We ran HSE06 on Ba2UNbO6 (space group C2/m) and found that its calculated energy band gap is 0.41 eV.